Mn2SnO4 (Imma) by r²SCAN+U shifted to the HSE06 gap -> n(0) 1.95, high-frequency dielectric constant 3.81, index of refraction at 589 nm 2.01, long-wavelength birefringence 0.037, Δn(589 nm) 0.033, direct absorption edge (α = 1 μm⁻¹) 2.65 eV